Calculated properties

According to rev-vdW-DF2, ordered GeS0.5Se0.5 (space group #31) (under biaxial strain of +0.8% in the (010) plane) (remark: doubtful) has an electron effective mass of 0.27 m_e.
According to TPSS, ordered AlP0.5As0.5 (space group #216) has an electron effective mass of 0.31 m_e.
At the GGA-PBEsol level, Hf2ZrO6 (space group Immm) (remark: doubtful) shows an electron effective mass of 0.89 m_e.
According to GGA-PBEsol, A-La2O3 (under biaxial strain of -1.5% in the (0001) plane) has an electron effective mass of 1.27 m_e.
At the GGA-PBEsol level, a sheet of Sn2SSe (on the lattice of Ge2SSe) (remark: doubtful) shows an electron effective mass of 1.42 m_e.
According to GGA-PBE, CaHfO2F2 (space group #160) has an electron effective mass of 1.63 m_e.
According to GGA-PBE, Al3As2Sb (space group #156) (+1.5% shear, axes [11-20] and [1-100]) has an electron effective mass of 0.09 m_e.
According to GGA-PBE, ScBiAl2O6 (space group #146) has an electron effective mass of 0.64 m_e.
At the LDA level, Sn4S2SeTe (space group Pm) (+1% biaxial strain in the (100) plane, other dimensions held) shows an electron effective mass of 0.22 m_e.
According to GGA-PBE, LaLuSc2O6 (space group #164) (under biaxial strain of +1% in the (0001) plane) has an electron effective mass of 0.99 m_e.
At the r²SCAN level, Ti3N2O3 (space group #8) (under biaxial strain of -1% in the (010) plane) shows an electron effective mass of 0.96 m_e.
According to GGA-PBEsol, thortveitite (Sc2Si2O7) (space group #12) (under biaxial strain of -2% in the (001) plane) has an electron effective mass of 1.94 m_e.
According to LDA, HfSi3O8 (space group P2) has an electron effective mass of 0.87 m_e.
According to GGA-PBE, Sr2HfZrO6 (space group #225) has an electron effective mass of 0.51 m_e.
According to GGA-PBEsol, MgZnGaAl3O8 (space group R3m) (+0.8% biaxial strain in the (0001) plane) has an electron effective mass of 0.32 m_e.
According to r²SCAN, hexagonal BN (under biaxial strain of +1% in the (0001) plane) has an electron effective mass of 0.54 m_e.
At the r²SCAN level, HfSiC2 (space group P3m1) (+1% uniaxial strain along [0001]) shows an electron effective mass of 0.37 m_e.
According to vdW-DF-cx, Lu2GaAlO6 (space group #8) has an electron effective mass of 0.35 m_e.
According to LDA, LuAlO3 (space group #148) (in the ScAlO3 lattice) has an electron effective mass of 0.70 m_e.
At the GGA-PBEsol level, SnSi5 (space group Imm2) (at 0.5 GPa) (remark: doubtful: the gap is so narrow that the bands may be inverted) shows an electron effective mass of 0.26 m_e.
According to LDA, ScGe2SbTe5 (space group #156) (under biaxial strain of -0.75% in the (0001) plane) has an electron effective mass of 0.43 m_e.
According to LDA, In3Ga2P3As2 (space group Imm2) (-1.5% biaxial strain in the (010) plane) has an electron effective mass of 0.04 m_e.
According to r2SCAN+D3(BJ), TiF2Cl2 (space group #65) (under biaxial strain of -0.5% in the (010) plane) (remark: doubtful) has an electron effective mass of 1.46 m_e.
According to GGA-PBEsol, 33R-SiC (space group #160) (uniaxial [11-20] strain of -3%) has an electron effective mass of 0.47 m_e. Measurements on unstrained SiC (phase not stated) find an electron mass of 0.6 m_e.
At the r²SCAN level, BaAl2ZrO6 (space group P4/mmm) shows an electron effective mass of 0.65 m_e.
At the GGA-PBEsol level, B3NP2 (space group #44) (under biaxial strain of +2% in the (100) plane) (remark: doubtful) shows an electron effective mass of 0.36 m_e.
According to GGA-PBE, Sc4InAlN6 (space group C2/m) has an electron effective mass of 0.47 m_e.
At the r²SCAN level, Sr2CaSn3O9 (space group #123) (under 4.5 GPa) shows an electron effective mass of 0.25 m_e.
At the GGA-PBEsol level, Na3LiZn2S4 (space group #44) (under 10 GPa) shows an electron effective mass of 0.26 m_e.
At the LDA level, ordered W0.75Mo0.25O3 (space group #107) (uniaxial [110] strain of +1%) (remark: doubtful) shows an electron effective mass of 0.22 m_e.
According to PW91, Ga6NP5 (space group #21) (under biaxial strain of +2.4% in the (001) plane) has an electron effective mass of 0.08 m_e.
According to r²SCAN, Mg5Zn3S4Se4 (space group #8) has an electron effective mass of 0.22 m_e.